DFT results

We ran rev-vdW-DF2 on an ordered monolayer of the aminosilane C15H36N2Si (O-H* + R-SiMe2(NMe2) → O-SiMe2R* + HNMe2, R = 11-aminoundecyl) on hydroxyl-covered (0001) plane of α-phase Al<sub>2</sub>O<sub>3</sub> with 15.3 × 10¹⁴ bridging OH groups per cm² (areal density 2.56 nm⁻², 2-molecule supercell) (remark: this kind of calculation missed its lab check; such tilts were far too large) and found that its average cant angle of the tails, measured from the surface normal is 57.5 degrees. We ran rev-vdW-DF2 on an ordered monolayer of the thiol C7H8S (R-SH → RS* + H*, R = benzyl, H* on a surface anion) on bare rutile SnO2(110) (3.11 molecules per nm², 2 per cell) (remark: this kind of calculation missed its lab check; sensitive to the slab's thickness; such tilts were far too large) and found that its average cant angle of the tails, measured from the surface normal is 52 degrees. When an ordered monolayer of the amine C12H27N (R-NH2 → RNH2*, R = dodecyl) on bare Al(111) (4.15 molecules per nm², 2 per cell) is calculated with rev-vdW-DF2 (remark: this kind of calculation missed its lab check; such tilts were far too large), the average cant angle of the tails, measured from the surface normal is 47 degrees. We ran rev-vdW-DF2 on an ordered monolayer of the phosphonic acid C8H19O3P (R-PO(OH)2 → RPO3H* + ½ H2, R = octyl) on bare tetragonal W<sub>2</sub>N(001), of the β-Mo<sub>2</sub>N type (areal density 3.64 nm⁻², 2-molecule supercell) (remark: this kind of calculation missed its lab check; such tilts were far too large) and found that its average cant angle of the tails, measured from the surface normal is 46.5 degrees. We ran rev-vdW-DF2 on an ordered monolayer of the phosphonic acid C6H7O3P (R-PO(OH)2 → RPO3* + H2, R = phenyl) on clean gold (111) surface (areal density 3.92 nm⁻², 2-molecule supercell) (remark: this kind of calculation missed its lab check; such tilts were far too large; without the herringbone reconstruction) and found that its average cant angle of the tails, measured from the surface normal is 1 degrees. We ran rev-vdW-DF2 on an ordered monolayer of the alcohol C12H26O (R-OH → RO* + H*, R = dodecyl, H* on a surface anion) on bare (110)-oriented RuO<sub>2</sub> surface (areal density 3.4 nm⁻², 2-molecule supercell) (remark: this kind of calculation missed its lab check; r2SCAN+rVV10's magnetism here may be an artefact; such tilts were far too large; without spin, though the layer may be magnetic) and found that its average cant angle of the tails, measured from the surface normal is 54 degrees. When an ordered monolayer of the alkyne C20H38 (R-C≡CH → RCC* + ½ H2, R = octadecyl) on clean nickel (111) surface (areal density 5.5 nm⁻², 2-molecule supercell) is calculated with rev-vdW-DF2 (remark: this kind of calculation missed its lab check; such tilts were far too large), the average cant angle of the tails, measured from the surface normal is 21.5 degrees.